DFT results

RbKPdBr₄ (space group Pmmm) by PET-OMAD-S+D3(BJ) (machine-learned potential) => cell volume per atom 31.8 A^3/atom
Mg₃Sc₃Cu₂ (space group P6̄2m) by optB88-vdW => cell volume per atom 20.0 A^3/atom
ZrPtPd2 (space group P4/mmm) by r2SCAN+rVV10 => cell volume per atom 16.0 A^3/atom
rubidium hexabromotellurate (Rb₂TeBr₆) (space group I4/m) by PET-OMat-S (machine-learned potential) => cell volume per atom 38.7 A^3/atom
Pb₂HgSn₃S₆ (space group C2/m) by HSE06 hybrid DFT => cell volume per atom 25.9 A^3/atom
BaHfN₂O₈ (space group C2/m) by GGA-PBEsol => cell volume per atom 12.9 A^3/atom
ordered Ba₀.₇₅Sr₀.₂₅ (space group P4/mmm) by PET-MAD-S 1.6 (machine-learned potential) => cell volume per atom 61.0 A^3/atom
NiPtAl₄ (space group P4/mmm) by DFT-LDA => cell volume per atom 15.7 A^3/atom
TaWRu₆ (space group P4/mmm) by GGA-PBEsol => cell volume per atom 14.1 A^3/atom
LaAuAs (space group P6₃/mmc) by r2SCAN meta-GGA => cell volume per atom 23.9 A^3/atom
TaCuPtPd (space group I-4m2) by HSE06 hybrid DFT => cell volume per atom 14.7 A^3/atom
Cd₅ZnSSe₅ (space group R3), +1% biaxial strain in the (0001) plane by HSE12s => cell volume per atom 27.6 A^3/atom